[SevenNet-0 (machine-learned potential)] Cs3I9Pb2Sn (P-3m1, trigonal) (remark: doubtful: the cell and its end members may not have kept one structure): enthalpy of mixing ΔH_mix from the Pm-3m end members CsSnI3 and CsPbI3 = 0.778 meV atom⁻¹